Calculated properties

rigid-ion Morse (force field) run on Sc₄TiO₈ in C2/m, +1.5% isotropic strain within the (010) plane (remark: doubtful: it relaxed to a cell whose proportions differ from the given one's by over 8%) finished: energy relative to the unstrained structure = 4.502 meV atom⁻¹, average in-plane stress (tensile positive) = 3.621 GPa